First-principles data

| compound | symmetry | system | method | calculated bandgap [eV] | expt. |
|---|---|---|---|---|---|
| MgAgCu2 intermetallic | I4/mmm | (100) surface plane, slab thickness = 7.7 Å | HSE | 0.0 | - |
| Sb2Si3S9 | P63/m | - | LAK | 2.6 | - |
| (010) NdSBr surface | P21/c | slab thickness = 10.5 Å | GGA-PBEsol | 0.3 | - |
| rubidium manganese vanadium bromide RbMnVBr6 | P312 | - | PBEsol+DMFT | 0.8 | - |
| HgGaTeI | P3m1 | sheet, 2 layers | HSEsol | 1.6 | - |
| Nb3W13 intermetallic | Amm2 | - | SG4 | 0.0 | - |
| La2WMoC3 | Cm | (010) surface, 8.5 Å film | HSE | 0.0 | - |
| GaSb | I-4m2 | (100) surface, 5.5 Å film | HSE | 0.0 | bulk GaSb (zincblende, F-43m): band gap = 0.75 eV (300 K) |
| Ca2RhAl3 | P63/mmc | - | HSE12s | 0.0 | - |
| In2Ga2BAs5 | Cm | - | r²SCAN+SOC | 0.4 | - |
| lanthanum niobium oxide LaNb2O6 | C2/m | (110) surface plane, slab thickness = 11.0 Å | HSE | 0.0 | - |
| Ti3W intermetallic | Cmcm | (001) surface plane, slab thickness = 8.8 Å | r²SCAN+SOC | 0.0 | - |
| barium manganese nitride BaMnN3 | - | slab cut parallel to the (100) plane, thickness: approx. 8 Å, indexing: ordered cell | HISS | 0.0 | - |
| (010) eta-AuSn4 surface | Ccce | slab thickness = 17.6 Å | r²SCAN+rVV10+SOC | 0.0 | - |
| Ca4H6BrCl | C2/m | - | sX-LDA | 2.1 | - |
| HfSn2SiO8 | Immm | - | HSE | 4.0 | - |